Computed values

Compound & Space group & Case & Theory & Remark & Result & experiment \\
\hline
SrH2O2 & Pnma & - & GW (G0W0 from r²SCAN) & - & theoretical widest gap near the Fermi level 6.740 eV; theoretical gap between filled and empty levels 6.740 eV & - \\
NiB2O4 (nickel metaborate) & C2/c & Br(O) defect (site 1 of 2), 6.25% Br substitution & B3PW91 & not the ground state & theoretical widest gap near the Fermi level 3.174 eV; theoretical gap between filled and empty levels 3.174 eV; net spin moment of the cell 7 μB; largest spin moment on one atom 1.713 μB & - \\
GaIn2P2As & Cm & Sb(P) defect (site 2 of 4), 1 in every 12 substituted & HSE06 hybrid DFT & - & theoretical widest gap near the Fermi level 1.031 eV; theoretical gap between filled and empty levels 1.031 eV & - \\
cubic perovskite strontium titanate & - & Ni(Ti) defect, 7.14% Ni substitution & DFT (PBEsol) & - & theoretical widest gap near the Fermi level 1.143 eV; theoretical gap between filled and empty levels 1.143 eV & undoped SrTiO3 (cubic perovskite, Pm-3m): band gap 3.2 eV \\
LaSrNaF6 & P3 & neutral H(i) defect, 27-atom simulation cell & PBEsol0 & - & theoretical widest gap near the Fermi level 6.104 eV; theoretical gap between filled and empty levels 6.104 eV; net spin moment of the cell 1 μB; largest spin moment on one atom 0.764 μB & - \\
Zn2TiO4 & P4322 & Ag substituting for Zn (6-fold site), 1 in 8 & DD-r²SCANH & - & theoretical widest gap near the Fermi level 2.156 eV; theoretical gap between filled and empty levels 2.156 eV; net spin moment of the cell 1 μB; largest spin moment on one atom 0.521 μB & undoped Zn2TiO4 (cubic inverse spinel, Fd-3m): optical gap 3.56 eV (direct Tauc plot, phase assigned within multiphase powder, diffuse reflectance Tauc plot) \\
NiHfSi & R-3m & - & HSE06 hybrid DFT & - & theoretical widest gap near the Fermi level 0.341 eV; theoretical gap between filled and empty levels 0.341 eV & - \\
Y3Sc2Al3O12 & Ia-3d & - & DD-PBE0 & - & theoretical widest gap near the Fermi level 7.109 eV; theoretical gap between filled and empty levels 7.109 eV & band gap 6.0 eV (garnet, 298 K) \\
HfK2PoO6 & Fm-3m & Zr(Hf) defect, 1 in every 4 substituted & HSE06 hybrid DFT & doubtful & theoretical widest gap near the Fermi level 2.307 eV & - \\
8H-zinc sulfide & - & Ir(Zn) defect (site 4 of 4), 1 in every 24 substituted & r2SCAN meta-GGA & - & theoretical widest gap near the Fermi level 0.689 eV; theoretical gap between filled and empty levels 0.689 eV & undoped ZnS (8H, P63mc): band gap 3.83 eV \\
AlGa2PSb2 & I-4m2 & Sn(Sb) defect, 1 in every 10 substituted & HSE06 hybrid DFT & - & theoretical widest gap near the Fermi level 0.808 eV; theoretical gap between filled and empty levels 0.000 eV & - \\
ordered In0.5Ga0.25Al0.25N & P-42m & - & HSE06 hybrid DFT & - & theoretical widest gap near the Fermi level 1.909 eV; theoretical gap between filled and empty levels 1.909 eV & - \\
W3Mo2S10 & - & neutral S vacancy (site 4 of 5) in a sheet, 30-atom cell & r²SCAN+rVV10 & - & theoretical widest gap near the Fermi level 1.078 eV; theoretical gap between filled and empty levels 1.078 eV & - \\
WTiO5 & Pmm2 & Ga(Ti) defect, 25% Ga substitution & DFT (PBEsol) & - & theoretical widest gap near the Fermi level 0.473 eV; theoretical gap between filled and empty levels 0.000 eV & - \\
GeSiN2O & Pmm2 & S(N) defect (next to 1 Ge and 2 Si), 1 in every 16 substituted & DFT (PBEsol) & doubtful & theoretical widest gap near the Fermi level 1.331 eV & - \\
CaAl2O4 (monocalcium aluminate) & P2_1/m & Ga(Ca) defect, 1 in every 4 substituted & DD-PBE0 & doubtful & theoretical widest gap near the Fermi level 2.838 eV & - \\